DFT results

* VSrRbS₄ in P2₁/m, no. 11: r2SCAN+rVV10 formation energy -1.59 eV/atom
* LiFe2I6 in C2/c: r2SCAN+U+rVV10 formation energy -0.51 eV/atom
* TaMoGaC in P-6m2: DFT-r2SCAN formation energy -0.35 eV/atom
* C₁₆H₁₇ClO in P-1, no. 2: r2SCAN+rVV10 formation energy -0.12 eV/atom
* Ti5Ru4In in P4/mmm: DFT-r2SCAN formation energy -0.68 eV/atom
* CaCrO2I in C2/m: r2SCAN+U formation energy -2.33 eV/atom
* In₂PdIr in P4/mmm, no. 123: DFT-r2SCAN formation energy -0.34 eV/atom
* Pd₂BaH₄ in I4₁/a, no. 88: DFT-r2SCAN formation energy -0.39 eV/atom
* C₁₃H₁₄F₃NO₃ in P2₁, no. 4: r2SCAN+rVV10 formation energy -0.46 eV/atom
* Au₅Pd₆Hf in Cmmm, no. 65: DFT-r2SCAN formation energy -0.39 eV/atom
* InMnAc₂O₆ in C2/m, no. 12: r2SCAN+U formation energy -2.91 eV/atom
* InNi₂Dy₄Ge₄ in C2/m, no. 12: DFT-r2SCAN formation energy -0.87 eV/atom